| crystal | symmetry | case | theory | average outward movement of the atoms coordinating the defect site [Å] | largest displacement of a host atom [Å] |
|---|---|---|---|---|---|
| Ni5ZnAl2 | Cmmm | neutral Ni vacancy (site 3 of 3), 32-atom cell | r2SCAN | -0.019 | 0.126 |